According to GGA-PBEsol, LiNbO2 (P63/mmc) has an E_form of -2.51 eV atom⁻¹. According to GGA-PBE, dolomite-type BaB2TiO6 has an E_form of -2.82 eV atom⁻¹. At the TPSS level, the (010) face of ordered AlAs0.25Sb0.75 (Cm) (d_slab = 10.7 Å) shows an electron affinity (EA) of 4.43 eV. At the DFT-LDA level, neutral Ge_i in Ge (R-3m) ((111) biaxial strain ε = +2%, 32-atom cell, relative to the pure elements) (remark: doubtful: it includes the strain energy of another functional's geometry) shows a formation energy E_f of 2.54 eV. At the GGA-PBE level, MgZnSi2N4 (Pc) shows an E_form of -0.98 eV atom⁻¹. According to GGA-PBEsol, the (11-20) face of KScO2 (R-3m) (d_slab = 7.9 Å) has a VBM depth below vacuum of 3.47 eV. At the GGA-PBEsol level, neutral S_Sn (next to 1 S and 5 Se) in ordered SnSe1.25S0.75 (Cm) (pure-element reservoirs, 24-atom supercell) shows a formation energy E_f of 2.16 eV. According to EAM (force field), PtCu3 (Pm-3m) has a bulk modulus B0 of 163 GPa.